Simulation summary

HSE06 predicts that HgZn3Se4 (space group Pmn2_1) has a calculated least direct gap of 1.70 eV, a calculated band gap with spin-orbit coupling of 1.58 eV and a calculated least direct gap with spin-orbit coupling of 1.58 eV. r2SCAN gives Ti3Cu2Zn3 (space group Immm) a log moment slope with log volume of 1.39 and a hydrostatic bulk modulus of 124 GPa. r2SCAN predicts that CeCrOS2 (space group C2/m) has a mean Bader charge (Ce) of 2.04 e, a mean Bader charge (Cr) of 1.46 e, a mean Bader charge (O) of -1.29 e and a mean Bader charge (S) of -1.10 e. r2SCAN gives Tl2NpF6 (space group Cmcm) a nearest neighbours (Np–F) of 2.18 Å and a nearest neighbours (Tl–F) of 2.83 Å. r2SCAN gives Cs2Am(AsO4)2 (space group I4_1/amd) a field gradient Vzz (Cs) of 20.2 ×10²¹ V/m², a field gradient's asymmetry (Cs) of 0.77, a quadrupole coupling size (Cs) of 1.67 MHz, a highest NQR line (Cs) of 0.336 MHz, a field gradient Vzz (As) of -1.89 ×10²¹ V/m² and a field gradient's asymmetry (As) of 0.98. r2SCAN predicts that Li4NdHo3Se8 (space group R-3m) has an energy of formation of -1.9 eV/atom. r2SCAN predicts that LaCoC2 (space group Cc) has a plasma frequency of 0.41 eV, a rms Fermi velocity of 1.22 ×10⁵ m/s, a resistivity times mean free path of 378 ×10⁻¹⁶ Ω m², a lowest plasma frequency of 0.29 eV, a highest plasma frequency of 0.51 eV and a resistivity times mean free path along best axis of 256 ×10⁻¹⁶ Ω m². r2SCAN gives Ta6MnGa2 (space group P-62m) a states at Fermi level with spin-orbit coupling of 0.54 per eV per atom. r2SCAN+rVV10 predicts that C12H24CoN18O10 (space group P-1) has an electron mass (at 12° from the normal to the ab plane) of 22 m_e and an electron mass (at 4° from a) of 24 m_e. r2SCAN predicts that Ho2Cu2In (space group P4/mbm) has a wavelength (dip in reflectance) of 520 nm and a reflectance (dip in reflectance) of 43 %. r2SCAN gives RbTlTiO3 (space group Cmcm) an electron density of states mass of 2.5 m_e, an effective density of conduction states at 300 K of 1e+20 per cm³, a distance to the next conduction band of 0.59 eV, a hole mass of 2.3 m_e, a hole density of states mass of 6.5 m_e and an effective density of valence states at 300 K of 4.2e+20 per cm³. r2SCAN gives BaSr3Ni (space group Pm-3m) a reflectance (450 nm) of 53 %, a reflectance (550 nm) of 49 %, a reflectance (633 nm) of 48 % and a reflectance (650 nm) of 49 %.